Calculated properties

With r²SCAN, we obtain for Ga3O3(AsO4) in R3m a heat of formation of -1.83 eV per atom.
Calculations on RbMo3Se3 in P6_3/m with r²SCAN yield a heat of formation of -0.85 eV per atom.
Calculations on Ga24ReB7N32 in P1 with r²SCAN yield a heat of formation of -0.53 eV per atom.
With r2SCAN+U, we obtain for Ba7La16Cu4MgPt4O40 in P1 a heat of formation of -2.93 eV per atom.
Calculations on rhombohedral molybdenum disulfide with r2SCAN+rVV10 yield a heat of formation of -1.00 eV per atom. In experiments on MoS2 (P63/mmc), the formation enthalpy is -276.01 kJ/mol (298 K).
With r2SCAN+rVV10, we obtain for Re4As6Se3 in R3m a heat of formation of -0.25 eV per atom.
With r²SCAN, we obtain for HfZrNiP in P21/m a heat of formation of -1.07 eV per atom.
Calculations on T1-phase sodium niobate in Cmcm with r²SCAN yield a heat of formation of -2.73 eV per atom. In the lab, NaNbO3 (Pbcm) shows a formation enthalpy of -1315.9 kJ/mol (298 K).